DFT results

Task: estimate the rev-vdW-DF2 result for Hf(NH₃)Br₂* → Hf(NH₂)Br₂* + H* on Hf/N-terminated HfN(100) (remark: the barrier may be too low, as DFT didn't follow the whole path).
Answer: N-H distance in the transition state (breaking bond) 1.38 Å, magnitude of the transition state's imaginary frequency (rigid slab) 1286 cm-1, net Bader charge on the adsorbate in the transition state -0.40 e and zero-point correction to the forward barrier -0.18 eV